First-principles data

Calculations on Na3SbTe3 [P213, #198] with r2SCAN+rVV10 yield an area-averaged γ of the equilibrium crystal shape (ECS) of 0.33 J/m², a fractional area of the dominant set of symmetry-equivalent faces on the Wulff polyhedron of 45 %, a flatness of the equilibrium crystal shape of 1, a degree of elongation of the equilibrium particle shape of 1, a sphericity of the Wulff shape of 0.95 and a ΔEf (5 nm particle) of -0.686 eV/atom.
With r2SCAN+rVV10, we obtain for CsLiAl2Te2S2 [C2/m, #12] a crystallographic density Dx of 3.61 g cm⁻³ and a crystal binding energy relative to isolated atoms of 3.80 eV/atom.
Calculations on K2La5In2Te6 [P-3m1] with PBEsol yield a crystallographic density Dx of 5.68 g cm⁻³, a formation energy ΔEcp relative to the most competing phases of -2 meV atom⁻¹ and an electronic density of states at the Fermi level N(EF) of 0.16 per eV per atom.
Calculations on Zr2GeN [P63/mmc, #194] with r2SCAN yield a ΔEf of -1.28 eV/atom.
Calculations on ErScS3 [Pnma] with r2SCAN yield a shear modulus of elasticity of 39 GPa and a tensile modulus of 102 GPa.
Calculations on Ta2WC3 [R-3m, #166] with r2SCAN yield a volume of 11.1 Å³/atom.
With r2SCAN, we obtain for PbCe2ThGe4O16 [C2, #5] a crystallographic density Dx of 7.24 g cm⁻³, a formation energy ΔEcp relative to the most competing phases of 48 meV atom⁻¹ and a crystal binding energy relative to isolated atoms of 5.68 eV/atom.
Calculations on Cd2I2BrCl [Cmc21, #36] with HSE06 yield a volume of 42.0 Å³/atom.